Calculated properties

TiHfCN in R3m by PET-MAD-S 1.6 (machine-learned potential) → cell volume per atom 11.0 Å^3/atom